First-principles data

[r2SCAN] defect complex of an oxygen vacancy and an added hydrogen atom near the a-La2O3/a-SiO2 heterointerface, depth in a-La2O3 = 2.4 Å, relative to interface 1 (remark: one site in one model; a lower structure may be missing; the passivant doesn't stay bonded at the defect; an unsure charge correction; its depth differs with its charge; includes a wider rearrangement of the stack; not checked against measurements): binding energy (positive if bound) relative to interstitial H 5.5 Å into the amorphous La2O3, Fermi level at mid-gap of amorphous La2O3 = 0.16 eV